Simulation summary

According to r2SCAN, Ce2NBr (P63/mmc) has a theoretical Eg of 0.0 eV.

At the HSE06 level, Br4 Ra1 Sr1 (R-3m) shows a theoretical Eg of 5.3 eV.

According to r2SCAN, Sr2P2O7 (strontium diphosphate) (C2/m) has a theoretical Eg of 5.6 eV.

According to HSE06, C10H10N4O2 (P-1) has a theoretical Eg of 3.2 eV.

According to HSE06, Mg5 Mo3 O30 Sr10 W2 (C2/m) has a theoretical Eg of 3.6 eV.

At the r2SCAN+rVV10 level, Cl1 F1 Hg2 In2 (Pmc2_1) shows a theoretical Eg of 0.0 eV.

At the HSE06 level, CaGaIrO6 (P-31c) shows a theoretical Eg of 0.2 eV.

At the r2SCAN+rVV10 level, Ag1 F9 O2 W2 (P2/c) shows a theoretical Eg of 3.2 eV.

At the HSE06 level, Cs3 Pa1 Te4 (Cmmm) shows a theoretical Eg of 1.5 eV.

According to HSE06, C11H14AuCl4NOS (P-1) has a theoretical Eg of 2.8 eV.

According to r2SCAN, As1 Ge2 Pd8 (Immm) has a theoretical Eg of 0.0 eV.

At the GW (G0W0 from r2SCAN) level, BaCaMgAsP (Cmc21) shows a theoretical Eg of 1.7 eV.

According to HSE06, Cs3 K1 O6 Po2 (P-3m1) has a theoretical Eg of 4.3 eV.

At the r2SCAN level, Ca4RhGa (C2/c) shows a theoretical Eg of 0.0 eV.

At the r2SCAN+rVV10 level, NiC8H12S4 (P-1) shows a theoretical Eg of 0.5 eV.

At the r2SCAN level, Tb3Ni6Al2 (Im-3m) (remark: 4f levels left out) shows a theoretical Eg of 0.0 eV.

At the r2SCAN level, Ag1 Au4 Zn10 (R-3m) shows a theoretical Eg of 0.0 eV.

At the GW (G0W0 from HSE06) level, PbSe2 (lead diselenide) (I4/mcm) shows a theoretical Eg of 0.3 eV.

At the HSE06 level, H6 Hf1 Ru2 Ti1 (Amm2) shows a theoretical Eg of 0.0 eV.

At the HSE06 level, KGaP2O7 (P21/c) shows a theoretical Eg of 6.7 eV.

According to HSE06, Hg5 S4 Te1 (P3m1) has a theoretical Eg of 0.0 eV.

According to r2SCAN, Sc2VPt9 (P4/mmm) has a theoretical Eg of 0.0 eV.

According to r2SCAN, Al2 Sn2 Sr1 (I4/mmm) has a theoretical Eg of 0.0 eV.

At the HSE06 level, Ba1 Mn1 Si1 (Cmcm) shows a theoretical Eg of 0.0 eV.